| compound | case | functional | E_kin,⊥(TiO) at t = 12.71 fs [eV] | E_kin,⊥(TiO) at t = 23.52 fs [eV] | E_kin,⊥(TiO) at t = 39.5 fs [eV] | E_kin,⊥(TiO) at t = 59.15 fs [eV] | E_kin,⊥(TiO) at t = 90.02 fs [eV] | E_kin,⊥(TiO) at t = 132.13 fs [eV] |
|---|---|---|---|---|---|---|---|---|
| initially adsorbate-free TiN(100) slab with O added at an areal density of 2.8 nm⁻² | recoil ejection of TiO from the surface, TiO with 5 Ti-N bonds to the surface given 7.482 eV of translational energy straight out along the normal, its Ti starting 1.65 Å under the highest atom, single run in a 0.71 nm² cell at 0 K | r²SCAN molecular dynamics | 6.30 | 4.52 | 2.59 | 1.34 | 0.63 | 0.32 |